First-principles data

Formula  Symmetry  System  Functional  Result
Mg2GeSe4  No. 62  -  AMSET without the carriers' screening of phonons (r2SCAN's bands fitted to HSE06's, with spin-orbit coupling)  fraction of hole scattering due to polar phonons in the pure crystal at 900 K 97 %; ratio of the maximum p-type power factor along the best axis to the worst-axis power factor at the same carrier concentration (AMSET, 900 K) 3.3; doping-optimised p-type AMSET power factor along the most favourable axis at 900 K 6.3 μW/(cm K²); σ (p = 10¹⁹ cm⁻³, 900 K, AMSET) 3 S/cm; hole mobility at p = 10¹⁹ cm⁻³ and 900 K (AMSET) 2 cm²/Vs
Bi2Y2O7  No. 4  -  AMSET without the carriers' screening of phonons (r2SCAN's bands fitted to HSE06's, with spin-orbit coupling)  fraction of hole scattering due to polar phonons in the pure crystal at 900 K 78 %; ratio of the maximum p-type power factor along the best axis to the worst-axis power factor at the same carrier concentration (AMSET, 900 K) 1.8; doping-optimised p-type AMSET power factor along the most favourable axis at 900 K 0.3 μW/(cm K²); σ (p = 10¹⁹ cm⁻³, 900 K, AMSET) 0.00 S/cm; hole mobility at p = 10¹⁹ cm⁻³ and 900 K (AMSET) 0.0 cm²/Vs
alpha-magnesium silver antimonide  -  temperature: 900, bands: hse06, carriers: holes, doping: 19  AMSET without the carriers' screening of phonons (r2SCAN's bands fitted to HSE06's, with spin-orbit coupling)  fraction of hole scattering due to polar phonons in the pure crystal at 900 K 80 %; intrinsic hole–polar-phonon scattering rate at 900 K 70.1 per ps; σ (p = 10¹⁹ cm⁻³, 900 K, AMSET) 256 S/cm; S (AMSET, p = 10¹⁹ cm⁻³, T = 900 K) 58 μV/K